* CCHC adsorbed on Ru(10-11): rev-vdW-DF2 nearest surface Ru distance from adsorbate C 2.07 angstrom, length of the C–C bond in the adsorbed state 1.50 angstrom, carbon–hydrogen bond length in the adsorbate 1.10 angstrom